DFT results

- TiN(001) contact on In₀.₅Ga₀.₅As(001) with Zn at the Ga or In site of the interface, 1.44×10¹⁴ per cm²: r2SCAN (remark: an idealized interface; this method failed its lab check on Si and Ge) energy difference ΔE (In site in the bulk-like region of In₀.₅Ga₀.₅As minus main interfacial site) 0.39 eV, energy difference ΔE (Ga site in the bulk-like region of In₀.₅Ga₀.₅As minus main interfacial site) 0.33 eV, substitutional impurity energy on the gallium site in the sixth atomic plane of In₀.₅Ga₀.₅As, referenced to the principal interface site 0.23 eV, impurity energy on the In sublattice in the fourth atomic plane of In₀.₅Ga₀.₅As, referenced to the principal interfacial site 0.11 eV, impurity energy on the Ga sublattice in the fourth atomic plane of In₀.₅Ga₀.₅As, referenced to the principal interfacial site 0.00 eV, dopant energy on the Ga lattice site in the second In₀.₅Ga₀.₅As atomic layer from the interface, relative to the primary interface site 0.01 eV
- (100)-oriented NiSi contact on (111)-oriented silicon, with nitrogen substituted for silicon at the interface, 1.3×10¹⁴ per cm²: r2SCAN (remark: another sort of site lies lower; the contact is strongly strained; an idealized interface; this method failed its lab check) energy difference ΔE for Si-site substitution in the first Si atomic layer, measured from the main interface site 0.29 eV, energy difference ΔE (Ni site in the bulk-like region of NiSi minus main interfacial site) 1.40 eV, energy difference ΔE (Si site in the bulk-like region of NiSi minus main interfacial site) 3.33 eV
- Ge in place of Si at the interface of NiSi2(111) on Si(111), type B, 1.95×10¹⁴ per cm²: r2SCAN (remark: an idealized interface; this method failed its lab check) energy difference ΔE (Si site in the bulk-like region of NiSi₂ minus main interfacial site) 0.48 eV
- B substituting for Si at the CoSi₂(001)/Si(001) interface with a half monolayer of Co, 1.69×10¹⁴ per cm²: HSE06 (remark: another sort of site lies lower; the contact is strongly strained; an idealized interface; the same calculation in r2SCAN failed its lab check) energy change on moving the impurity from the main interface site to a substitutional site in the silicon interior 0.38 eV, energy change on moving the impurity from the main interface site to a substitutional site in the third atomic layer of Si 0.15 eV, energy for Si-site substitution in the second atomic layer of Si with respect to the main interfacial site 0.00 eV, energy difference ΔE (Si site in the bulk-like region of CoSi₂ minus main interfacial site) 1.13 eV
- sulfur replacing silicon at the interface between CoSi₂(110) and Si(110), 1.59×10¹⁴ per cm²: r2SCAN (remark: the contact is strongly strained; an idealized interface; this method failed its lab check) energy on the Si site in the first atomic layer of CoSi₂ relative to the main interface site 0.34 eV, energy difference ΔE (Si site in the bulk-like region of CoSi₂ minus main interfacial site) 0.74 eV, energy difference ΔE (Co site in the bulk-like region of CoSi₂ minus main interfacial site) 0.64 eV
- yttrium atom replacing titanium at the interface between Ti(0001) and the 4H-SiC(0001) substrate, 3.05×10¹⁴ per cm²: r2SCAN (remark: the contact is strongly strained; an idealized interface; this method failed its lab check on Si and Ge) energy difference ΔE for Ti-site substitution in the first Ti atomic layer, measured from the main interface site 0.01 eV, energy for Ti-site substitution in the second atomic layer of Ti with respect to the main interfacial site 0.00 eV, energy change on moving the impurity from the main interface site to a substitutional site in the titanium interior -0.13 eV
- Ni_Mo at the MoSi₂(110)/Si(001) interface, 1.12×10¹⁴ per cm²: HSE06 (remark: another sort of site lies lower; an idealized interface; the same calculation in r2SCAN failed its lab check) energy change on moving from the main interface site to an interstitial site in the interface -0.76 eV, dopant energy on the Mo lattice site in the second MoSi₂ atomic layer from the interface, relative to the primary interface site 0.00 eV, energy difference ΔE (Mo site in the bulk-like region of MoSi₂ minus main interfacial site) 1.23 eV
- substitutional Be on Ge or Si sites at the Si/Si₀.₇₅Ge₀.₂₅(001) heterointerface, 1.66×10¹⁴ per cm²: HSE06 (remark: the alloy is an ordered stand-in) energy difference ΔE (Si site in the bulk-like region of Si₀.₇₅Ge₀.₂₅ minus main interfacial site) 0.00 eV, energy of the impurity replacing Si in the third atomic layer of Si₀.₇₅Ge₀.₂₅ with respect to the main interface site 0.00 eV, dopant energy on the Si lattice site in the second Si₀.₇₅Ge₀.₂₅ atomic layer from the interface, relative to the primary interface site 0.02 eV, energy change on moving the impurity from the main interface site to a substitutional site in the silicon interior 0.31 eV
- (212)-oriented NiSi contact on (001)-oriented silicon, with carbon substituted for silicon at the interface, 1.69×10¹⁴ per cm²: HSE06 (remark: another sort of site lies lower; the contact is strongly strained; an idealized interface; the same calculation in r2SCAN failed its lab check) energy change on moving the impurity from the main interface site to a substitutional site in the silicon interior 0.34 eV, energy change on moving the impurity from the main interface site to a substitutional site in the third atomic layer of Si 0.00 eV, energy difference ΔE (Si site in the bulk-like region of NiSi minus main interfacial site) 2.65 eV
- B impurity on a mixed (Ge,Si) site at the interface between NiSi₀.₅Ge₀.₅(010) and Si₀.₅Ge₀.₅(001), 1.62×10¹⁴ per cm²: r2SCAN (remark: an idealized interface; this method failed its lab check) dopant energy on the Ge lattice site in the second NiSi₀.₅Ge₀.₅ atomic layer from the interface, relative to the primary interface site 0.24 eV, dopant energy on the Si lattice site in the second NiSi₀.₅Ge₀.₅ atomic layer from the interface, relative to the primary interface site 0.46 eV, energy difference ΔE (Ge site in the bulk-like region of NiSi₀.₅Ge₀.₅ minus main interfacial site) 0.90 eV
- (010)-oriented NiGe contact on (001)-oriented germanium, with tin substituted for germanium at the interface, 1.55×10¹⁴ per cm²: r2SCAN (remark: an idealized interface; this method failed its lab check) energy change on moving the impurity from the main interface site to a substitutional site in the germanium interior 0.35 eV, relative energy (Ge site in the 7th atomic layer of Ge vs. main interface site) 0.34 eV, energy change on moving the impurity from the main interface site to a substitutional site in the third atomic layer of Ge 0.28 eV, energy for Ge-site substitution in the second atomic layer of Ge with respect to the main interfacial site 0.17 eV, energy difference ΔE for Ge-site substitution in the first Ge atomic layer, measured from the main interface site 0.00 eV, energy of the impurity replacing Ge in the third atomic layer of NiGe with respect to the main interface site 0.23 eV
- indium replacing silicon at the interface between NiSi₂(001) and Si(001), 1.69×10¹⁴ per cm²: HSE06 (remark: an idealized interface; the same calculation in r2SCAN failed its lab check) energy change on moving the impurity from the main interface site to a substitutional site in the silicon interior 1.04 eV, energy change on moving the impurity from the main interface site to a substitutional site in the third atomic layer of Si 0.56 eV, dopant energy on the Si lattice site in the second NiSi₂ atomic layer from the interface, relative to the primary interface site 0.00 eV, energy difference ΔE (Si site in the bulk-like region of NiSi₂ minus main interfacial site) 0.23 eV
- Pd(001) contact on GaAs(001) with Ga replaced by Ge at the interface, 1.56×10¹⁴ per cm²: r2SCAN (remark: an idealized interface; this method failed its lab check on Si and Ge) energy difference ΔE (Ga site in the bulk-like region of GaAs minus main interfacial site) 1.29 eV, dopant energy when replacing gallium in the seventh atomic layer on the GaAs side, referenced to the principal interface site 1.09 eV, energy of the impurity replacing Ga in the third atomic layer of GaAs with respect to the main interface site 0.54 eV, energy on the Ga site in the first atomic layer of GaAs relative to the main interface site 0.00 eV
- As in place of Ge or Si at the interface of Ge on Si0.25Ge0.75(001), 1.59×10¹⁴ per cm²: HSE06 (remark: the alloy is an ordered stand-in) energy difference ΔE (Ge site in the bulk-like region of Si₀.₂₅Ge₀.₇₅ minus main interfacial site) 0.01 eV, energy of the impurity replacing Ge in the third atomic layer of Si₀.₂₅Ge₀.₇₅ with respect to the main interface site 0.00 eV, dopant energy on the Ge lattice site in the second Si₀.₂₅Ge₀.₇₅ atomic layer from the interface, relative to the primary interface site 0.00 eV, energy change on moving the impurity from the main interface site to a substitutional site in the germanium interior 0.04 eV
- Sn impurity on a mixed (Ge,Si) site at the interface between Ti₅Si₃(0001) and Si₀.₅Ge₀.₅(111), 1.88×10¹⁴ per cm²: r2SCAN (remark: another sort of site lies lower; the contact is strongly strained; an idealized interface; this method failed its lab check) energy difference ΔE (Ge site in the bulk-like region of Si₀.₅Ge₀.₅ minus main interfacial site) 0.71 eV, energy difference ΔE (Si site in the bulk-like region of Si₀.₅Ge₀.₅ minus main interfacial site) 0.70 eV, substitutional impurity energy on the silicon site in the sixth atomic plane of Si₀.₅Ge₀.₅, referenced to the principal interface site 0.65 eV, energy of the impurity replacing Si in the third atomic layer of Si₀.₅Ge₀.₅ with respect to the main interface site 0.46 eV, dopant energy on the Si lattice site in the second Si₀.₅Ge₀.₅ atomic layer from the interface, relative to the primary interface site 0.00 eV, dopant energy on the Ge lattice site in the second Si₀.₅Ge₀.₅ atomic layer from the interface, relative to the primary interface site 0.25 eV
- interstitial hydrogen impurity at the interface between Pt(311) and GaN(101̄0), 2.02×10¹⁴ per cm²: HSE06 (remark: the contact is strongly strained; a lone dopant may differ; an idealized interface; the same calculation in r2SCAN failed its lab check on Si and Ge) E_rel of an interstitial in the GaN interior vs. the main interface site 3.44 eV, energy change on moving from the main interface site to an interstitial site in the interface 0.00 eV, energy of an interstitial in Pt away from the interface, relative to the main interface site 1.65 eV
- oxygen on an interstitial interface site of a NiGe(212) film on Ge(001), 1.55×10¹⁴ per cm²: HSE06 (remark: another sort of site lies lower; the contact is strongly strained; an idealized interface; the same calculation in r2SCAN failed its lab check) energy of an interstitial in Ge away from the interface, relative to the main interface site 0.70 eV, energy change on moving from the main interface site to an interstitial site in the interface 0.00 eV, E_rel of an interstitial in the NiGe interior vs. the main interface site 2.08 eV
- (212)-oriented NiGe contact on (001)-oriented germanium, with aluminum substituted for germanium at the interface, 1.55×10¹⁴ per cm²: r2SCAN (remark: the contact is strongly strained; an idealized interface; this method failed its lab check) energy change on moving the impurity from the main interface site to a substitutional site in the germanium interior 0.93 eV, relative energy (Ge site in the 7th atomic layer of Ge vs. main interface site) 0.90 eV, energy change on moving the impurity from the main interface site to a substitutional site in the third atomic layer of Ge 0.54 eV, energy difference ΔE for Ge-site substitution in the first Ge atomic layer, measured from the main interface site 0.38 eV, dopant energy on the Ge lattice site in the second NiGe atomic layer from the interface, relative to the primary interface site 0.00 eV, energy of the impurity replacing Ge in the third atomic layer of NiGe with respect to the main interface site 0.12 eV
- Ga in place of Si at the interface of C54-TiSi2(311) on Si(111), 1.3×10¹⁴ per cm²: r2SCAN (remark: the contact is strongly strained; an idealized interface; this method failed its lab check) energy change on moving the impurity from the main interface site to a substitutional site in the silicon interior 1.14 eV, substitutional dopant energy in the sixth silicon atomic layer from the interface, referenced to the primary interface site 1.00 eV, energy change on moving the impurity from the main interface site to a substitutional site in the third atomic layer of Si 0.53 eV, energy for Si-site substitution in the second atomic layer of Si with respect to the main interfacial site 0.00 eV, energy difference ΔE for Si-site substitution in the first Si atomic layer, measured from the main interface site 0.11 eV, relative energy of a dopant substituting for Si in bulk C54 TiSi₂ (main interface site = 0) 0.74 eV
- Sb in place of Ge or Si at the interface of Si0.5Ge0.5 on Si(111), 1.95×10¹⁴ per cm²: HSE06 (remark: the alloy is an ordered stand-in) energy change on moving the impurity from the main interface site to a substitutional site in the silicon interior -0.01 eV, energy change on moving the impurity from the main interface site to a substitutional site in the third atomic layer of Si 0.00 eV, energy difference ΔE for Si-site substitution in the first Si atomic layer, measured from the main interface site 0.00 eV, energy difference ΔE (Ge site in the bulk-like region of Si₀.₅Ge₀.₅ minus main interfacial site) 0.06 eV
- C in place of As at the interface of Pt(001) on GaAs(001), 1.56×10¹⁴ per cm²: r2SCAN (remark: an idealized interface; this method failed its lab check on Si and Ge) energy difference ΔE (As site in the bulk-like region of GaAs minus main interfacial site) 0.71 eV, relative energy when substituting for As in the 8th GaAs atomic layer (main interface site = 0) 0.62 eV, impurity energy on the As sublattice in the fourth atomic plane of GaAs, referenced to the principal interfacial site 0.40 eV, dopant energy on the As lattice site in the second GaAs atomic layer from the interface, relative to the primary interface site 0.00 eV
- Pt_Ti substitutional impurity at the interface between TiN(111) and 4H-SiC(0001), 3.05×10¹⁴ per cm²: HSE06 (remark: the contact is strongly strained; a lone dopant may differ; an idealized interface; the same calculation in r2SCAN failed its lab check on Si and Ge) dopant energy on the Ti lattice site in the second TiN atomic layer from the interface, relative to the primary interface site 0.00 eV, energy difference ΔE (Ti site in the bulk-like region of TiN minus main interfacial site) -0.17 eV
- (112̄0)-oriented Sc₃Si₅ contact on (001)-oriented silicon, with germanium substituted for silicon at the interface, 1.12×10¹⁴ per cm²: r2SCAN (remark: an idealized interface; this method failed its lab check) energy difference ΔE (Si site in the bulk-like region of Sc₃Si₅ minus main interfacial site) 0.16 eV
- (001)-oriented TiSi contact on (111)-oriented silicon, with indium substituted for silicon at the interface, 1.95×10¹⁴ per cm²: r2SCAN (remark: a nearly equal site gives another shift; the contact is strongly strained; an idealized interface; this method failed its lab check) energy difference ΔE (Si site in the bulk-like region of TiSi minus main interfacial site) 0.96 eV
- O as an interstitial at the interface of Al(001) on Ge(001), 1.55×10¹⁴ per cm²: HSE06 (remark: an idealized interface; the same calculation in r2SCAN failed its lab check) energy of an interstitial in Ge away from the interface, relative to the main interface site 2.40 eV, energy change on moving from the main interface site to an interstitial site in the interface 0.00 eV, interface Al-site substitution energy relative to the main interface site -0.07 eV, energy of an interstitial in Al away from the interface, relative to the main interface site 0.03 eV
- (112̄0)-oriented Sc₃Si₅ contact on (001)-oriented silicon, with nitrogen substituted for silicon at the interface, 1.12×10¹⁴ per cm²: r2SCAN (remark: another sort of site lies lower; an idealized interface; this method failed its lab check) energy change on moving from the main interface site to an interstitial site in the interface -0.88 eV, interface Si-site substitution energy relative to the main interface site 0.00 eV, E_rel of an interstitial in the Sc₃Si₅ interior vs. the main interface site -0.47 eV, energy difference ΔE (Si site in the bulk-like region of Sc₃Si₅ minus main interfacial site) 0.20 eV
- Cl as an interstitial at the interface of Si0.5Ge0.5 on Ge(001), 1.55×10¹⁴ per cm²: r2SCAN (remark: the alloy is an ordered stand-in) energy of an interstitial in Ge away from the interface, relative to the main interface site 0.18 eV, energy change on moving from the main interface site to an interstitial site in the interface 0.00 eV, E_rel of an interstitial in the Si₀.₅Ge₀.₅ interior vs. the main interface site -0.01 eV
- N_Si at the graded SiO₂/Si(001) interface, 1.69×10¹⁴ per cm²: r2SCAN (remark: another sort of site lies lower; a nearly equal site gives another shift; energies inside the insulator are largely the cost of charging the slab; an idealized interface; this method failed its lab check) energy change on moving the impurity from the main interface site to a substitutional site in the silicon interior 1.17 eV, energy of an interstitial in Si away from the interface, relative to the main interface site 1.00 eV, substitutional dopant energy in the sixth silicon atomic layer from the interface, referenced to the primary interface site 1.10 eV, energy change on moving the impurity from the main interface site to a substitutional site in the third atomic layer of Si 0.69 eV, energy for Si-site substitution in the second atomic layer of Si with respect to the main interfacial site 0.00 eV, energy difference ΔE for Si-site substitution in the first Si atomic layer, measured from the main interface site 1.24 eV
- (101̄1)-oriented Ti₅Si₃ contact on (001)-oriented silicon, with nitrogen substituted for silicon at the interface, 1.69×10¹⁴ per cm²: r2SCAN (remark: another sort of site lies lower; the contact is strongly strained; an idealized interface; this method failed its lab check) interface Si-site substitution energy relative to the main interface site 0.00 eV, energy difference ΔE (Si site in the bulk-like region of Ti₅Si₃ minus main interfacial site) 3.57 eV, E_rel of an interstitial in the Ti₅Si₃ interior vs. the main interface site -0.74 eV
- oxygen interstitial at the interface between CoSi₂(001) and Si(001), with half an atomic layer of cobalt, 1.69×10¹⁴ per cm²: r2SCAN (remark: the contact is strongly strained; an idealized interface; this method failed its lab check) energy of an interstitial in Si away from the interface, relative to the main interface site 0.49 eV, energy change on moving from the main interface site to an interstitial site in the interface 0.00 eV, energy difference ΔE (Co site in the bulk-like region of CoSi₂ minus main interfacial site) 1.75 eV, E_rel of an interstitial in the CoSi₂ interior vs. the main interface site 1.74 eV
- F in an interstitial site at the interface between TiN(001) and the Si(001) substrate, 1.35×10¹⁴ per cm²: r2SCAN (remark: the contact is strongly strained; an idealized interface; this method failed its lab check) energy of an interstitial in Si away from the interface, relative to the main interface site 2.57 eV, energy change on moving from the main interface site to an interstitial site in the interface 0.00 eV, E_rel of an interstitial in the TiN interior vs. the main interface site 5.52 eV
- (001)-oriented PdSi contact on (111)-oriented silicon, with antimony substituted for silicon at the interface, 1.3×10¹⁴ per cm²: r2SCAN (remark: an idealized interface; this method failed its lab check) energy change on moving the impurity from the main interface site to a substitutional site in the silicon interior 0.96 eV, substitutional dopant energy in the sixth silicon atomic layer from the interface, referenced to the primary interface site 0.83 eV, energy change on moving the impurity from the main interface site to a substitutional site in the third atomic layer of Si 0.51 eV, energy difference ΔE for Si-site substitution in the first Si atomic layer, measured from the main interface site 0.31 eV, energy on the Si site in the first atomic layer of PdSi relative to the main interface site 0.00 eV, impurity energy on the Si sublattice in the fourth atomic plane of PdSi, referenced to the principal interfacial site 0.19 eV